Compound	Symmetry	Functional	Formation energy [eV/atom]
Mg6Zr3Sc5	Amm2, No. 38	DFT-PBEsol	-0.05
actinium oxybromide	P4/nmm, No. 129	r2SCAN+D3(BJ)-ATM	-3.43